Computed values

SrGa₂Te₄ (space group Cccm) by the RPA on a reaction (on r2SCAN's orbitals) => energy to give off solid Te by the RPA 0.45 eV per Te atom